Calculated properties

Formula  System  Theory  Remark  Al 2p3/2 core-level binding energy (CLBE, from the surface's pre-adsorption vacuum level, aligned to one measured peak) [eV]
pristine α-Al₂O₃(11̄02)  surface Al atom (bonded to 5 O, and to N of the adsorbate; 0.2 Å below the adsorbate-free surface's top heavy atom) beside intact adsorbed pyridine, coverage = 0.82/nm2  HSE06 ΔSCF on r²SCAN+rVV10 geometries  its calibration, in a metal, may not carry over  78.99